(-111)-oriented monoclinic HfO2 with a hydroxylated surface holding 2.3 terminal OH, 2.3 bridged OH and 2.3 H2O per square nanometre, Hf atom (bonded to 4 N, and to O of the surface) of intact adsorbed Hf(NMe2)4, surface coverage 0.76 nm⁻² by r2SCAN+rVV10 (remark: at best metastable, as a reacted form is lower; a bond of the surface opens) -> shortest Hf–N bond length 2.04 Å, length of the longest hafnium–nitrogen bond 2.23 Å, length of the Hf-O bond to the substrate 2.34 Å, perpendicular height above the outermost heavy atom of the adsorbate-free substrate 1.5 Å